DFT results

## Sr$_{3}$PdCu (P2$_{1}$/m)
SevenNet-0 (machine-learned potential) results
G$_{Hill}$: 9.91 GPa
Hill-averaged Young's modulus: 25.82 GPa
Hill-averaged Poisson ratio: 0.303
polycrystalline longitudinal elastic wave velocity v$_{l}$: 2.888 km s⁻¹
transverse sound velocity v$_{t}$ of the polycrystalline aggregate: 1.535 km s⁻¹
Debye characteristic temperature from elastic data: 157.3 K